Computed values

Fe3Co2 (P4/mmm) by GAM → D(E) averaged from about 0.2 eV below to about 0.2 eV above E_F 0.430 states/eV per atom, spin polarisation of the electronic states near the Fermi level -38.74 %, maximum local spin moment 2.910 μ_B
Fe5Co (P-3m1) by HSE12s → D(E) averaged from about 0.2 eV below to about 0.2 eV above E_F 0.307 states/eV per atom, spin polarisation of the electronic states near the Fermi level -36.15 %, maximum local spin moment 3.217 μ_B
AuCu2Zn (Pmm2) by hybrid DFT (HSE06) → D(E) averaged from about 0.2 eV below to about 0.2 eV above E_F 0.241 states/eV per atom, mean Fermi speed 11.66 10⁵ m/s
YTiF6 (Fm-3m) by DFT (r2SCAN) (remark: doubtful: the run may have ended in a false, metastable or unconverged electronic or spin state) → D(E) averaged from about 0.2 eV below to about 0.2 eV above E_F 0.930 states/eV per atom